First-principles data

cubic Fr₂TlEuF₆ (Fm3̄m) by r2SCAN shifted to the HSE06 gap -> long-wavelength index of refraction 1.59, electronic part of the relative permittivity (εel) 2.54, n at 589 nm 1.62, Abbe no. 22, lowest photon energy with direct absorption coefficient α_dir ≥ 1 μm⁻¹ 3.23 eV, calculated absorption threshold measured from the band-gap energy 0.07 eV
W4Mo3 (I4/mmm) by r2SCAN -> calculated band gap 0.00 eV
triclinic LiFeV(P₂O₇)₂ (P1) by r2SCAN+U shifted to the HSE06 gap -> lowest photon energy with direct absorption coefficient α_dir ≥ 1 μm⁻¹ 3.29 eV, calculated absorption threshold measured from the band-gap energy 0.27 eV, lowest photon energy with direct absorption coefficient α_dir ≥ 10 μm⁻¹ 3.89 eV, α at 589 nm (direct transitions only) 0.00 per μm, ideal solar cell efficiency for a 0.5 μm thick absorber with direct absorption only 2.1 %
tetragonal Cu₈Sb (I4/mmm) by r2SCAN -> Cu 3d PDOS at EF (states/eV/Cu atom) 0.10, Sb 5s PDOS at EF (states/eV/Sb atom) 0.066, Sb 5p PDOS at EF (states/eV/Sb atom) 0.51
triclinic C₄H₆N₂O₇SSr (P1̄) by r2SCAN+rVV10 -> absolute value of the nuclear quadrupole coupling constant of sulfur 36.7 MHz, highest nuclear quadrupole resonance frequency of sulfur 18.7 MHz
AgSbSe2F6 (C2/c) by r2SCAN -> ∂Eg/∂p -105 meV/GPa, calculated V(dE_g/dV) 1.62 eV, calculated direct band gap deformation potential ∂Eg,dir/∂ln V 1.63 eV, bulk modulus 15.4 GPa
tetragonal HfTi₂Pd₄Sb₄ (I4̄2m) by r2SCAN -> principal component of the electric field gradient at the hafnium site -4.95 ×10²¹ V/m², EFG asymmetry parameter η at the Hf site 0.00, absolute value of the nuclear quadrupole coupling constant of hafnium 403 MHz, highest nuclear quadrupole resonance frequency of hafnium 86.4 MHz, principal component of the electric field gradient at the titanium site 0.27 ×10²¹ V/m², EFG asymmetry parameter η at the Ti site 0.00
orthorhombic Ba₃Cu₆Ga₅ (Immm) by r2SCAN -> spectral width of the hyperbolic regime 0.00 eV, mean interband ε″ (800–2500 nm) 43
monoclinic TaNbS₄ (Pm) by r2SCAN+rVV10 -> Nb-site μ_spin magnitude (incl. SOC) 0.46 μ_B
triclinic Cs₆Pb₂O₅ (P1̄) by r2SCAN+rVV10 -> dNN(Pb–O) 2.15 Å, dNN(Cs–O) 2.78 Å
monoclinic Na₃Cr₂SbS₆ (C2/m) by r2SCAN -> cell volume per atom 19.5 Å³ per atom
CsLaTeCl2 (Cmcm) by r2SCAN+rVV10 -> electron density-of-states effective mass 1.2 mₑ, NC (300 K) 3.4e+19 per cm³, energy of the next conduction band above the lowest one 1.51 eV, effective mass of a hole (m*h) 11 mₑ, hole density-of-states effective mass 11 mₑ, effective density of states at the valence band edge at 300 K 9.1e+20 per cm³
hexagonal FeB₂ (P6₃/mmc) by r2SCAN -> Fe 3d PDOS at EF (states/eV/Fe atom) 0.64, B 2p PDOS at EF (states/eV/B atom) 0.082
hexagonal LuGaO₃ (P6₃/mmc) by r2SCAN -> valence-band hole effective mass within the ab plane 1.6 mₑ, m*h,∥c 1.1 mₑ
cubic BaInO₃ (Pm3̄m) by HSE06 -> calculated band gap in one spin channel 4.70 eV
rhombohedral Cs₃NaU₃Se₈ (R3̄m) by r2SCAN+rVV10 -> U-site μ_spin magnitude (incl. SOC) 1.88 μ_B, total spin mag. moment incl. SO coupling 5.68 μB per formula unit
tetragonal Ta₅Sn₂Si (I4/mcm) by r2SCAN -> average Bader charge of Ta 0.62 e, average Bader charge of Sn -0.95 e, average Bader charge of Si -1.19 e
tetragonal RhAu₄ (I4/m) by r2SCAN -> L* value 84, a* value 0.00, CIELAB b* 3, colour coordinate C* (CIELAB) 3
Y2RhIn (P4/mmm) by r2SCAN -> average Bader charge of Y 1.54 e, average Bader charge of Rh -1.89 e, average Bader charge of In -1.19 e
Ti2NbAu (P4/mmm) by r2SCAN -> modulus of rigidity (G) 46.1 GPa, Young's modulus 125 GPa, Poisson ratio 0.36, density 9.42 g/cc, bulk modulus 149 GPa, universal anisotropy factor AU 1.2
monoclinic TiMoSi₄ (C2/m) by r2SCAN -> absolute value of the nuclear quadrupole coupling constant of molybdenum 1.40 MHz, highest nuclear quadrupole resonance frequency of molybdenum 0.382 MHz
trigonal BaMo(AsO₄)₂ (P3̄) by r2SCAN+U -> conduction-band effective mass 50.00 mₑ
orthorhombic La₃BS₆ (Cmc2₁) by r2SCAN -> electron effective mass along the a axis 0.69 mₑ, b-axis electron effective mass 2.0 mₑ, electron effective mass along [001] 2.2 mₑ
orthorhombic Mg₅MnPt₆ (Immm) by r2SCAN -> calculated band gap 0.00 eV